Computed values

OFR2 gives LuHfZr2 (space group Cmmm) (remark: doubtful: it includes the strain energy of another functional's geometry) a ΔE_f of 0.09 eV atom⁻¹.
DFT-HSE06 gives CrB-type SiY ((100) plane strained biaxially by +3%) an average volume per atom of 22.4 Å³/atom.
DFT-PBEsol predicts that RbRaF6 (space group Pm-3) (-1% uniaxial strain along [001]) has a lowest optical phonon frequency at Γ (imaginary shown as negative) of 67.41 cm^-1.
DFT-PBEsol predicts that BaIn2Se3Te (space group C2) has a relative permittivity ε_r (electronic contribution, averaged over directions) of 7.455 and a directionally averaged long-wavelength refractive index of 2.730.
DFT-r2SCAN predicts that Mg2TiZn6 (space group P6/mmm) has a phonon resistivity ρ_ph perpendicular to c at T = 300 K of 34.93 uOhm cm, a c-axis resistivity due to electron-phonon scattering at 300 K of 24.21 uOhm cm, an electron-phonon mass enhancement parameter λ of 0.703 and an electron MFP at 300 K of 4.154 nm.
DFT-r2SCAN predicts that PbBi2ZrO6 (space group R3) has a theoretical band-gap energy of 2.61 eV.
rVV10 gives AgC4N4Pd (space group Cmcm) a ΔE_f of 0.48 eV atom⁻¹.
r2SCAN+rVV10 gives BeS4Zn3 (space group I-42m) an average volume per atom of 18.0 Å³/atom.